At the r2SCAN meta-GGA level, the (010) surface of LiAl2TaW2N6 (space group Cmc21) shows an ionization energy of 3.77 eV. According to r2SCAN meta-GGA, the (010) surface of Pb3Pt2Sn5O20 (space group Cmmm) has an ionization energy of 7.02 eV.